Simulation summary

Calculations on InSbSe₄ [C2/m, No. 12] with GGA-PBEsol yield a mean distance from the Se site to its 6 nearest neighbours of 3.009 Å.
Calculations on KBrCl₂ [R-3m, No. 166] (+4.5% shear strain between [1-100] and [0001]) with vdW-DF2 yield a theoretical band gap of 1.78 eV.
With DSH, we obtain for S [P3₂21, No. 154] (+1.5% uniaxial strain along [0001]) a theoretical smallest direct gap of 4.163 eV.
With GGA-PBEsol, we obtain for Pt₅SiAs [P4/mmm, No. 123] (on the lattice of Ni5SiAs) a density of states within about 0.2 eV of the Fermi level of 0.348 states/eV per atom.
Calculations on Fe₆IrRh₂Au₃ [C2/m, No. 12] with vdW-DF-cx yield a density of states within about 0.4 eV of the Fermi level of 0.819 states/eV per atom, a spin polarisation near the Fermi level of -38.02 % and a largest spin moment on one atom of 2.936 μB.
Calculations on Ta₈Co₃C [P422, No. 89] with OFR2 (remark: doubtful: it includes the strain energy of another functional's geometry) yield a formation energy of -0.19 eV/atom.
With r²SCAN, we obtain for NbMo₂CN₂ [Amm2, No. 38] a density of states within about 0.2 eV of the Fermi level of 0.327 states/eV per atom, a Drude plasma energy (mean over directions) of 4.295 eV and a resistivity times mean free path, ρλ (mean over directions) of 13.22 10⁻¹⁶ Ω m².
Calculations on Cs₂MoOBr₅ [I4mm, No. 107] (+1.5% biaxial strain in the (001) plane) with GGA-PBEsol yield a largest spin moment on one atom of 0.437 μB, an energy relative to the unstrained cell of 0.653 meV/atom and a mean in-plane stress, positive in tension of 0.203 GPa.